DFT results

[LAK on r²SCAN geometries] non-crystalline InGaZnO₄ formed by cooling at 3 kelvin per picosecond, Ga atom (bonded to 4 O at 1.79 to 1.88 Å), defect-free, quenched sample 8 (remark: such values missed their lab check; a learned potential made the glass; the sign means little, as η is near 1): NQCC C_Q for Ga-71 = 23.6 MHz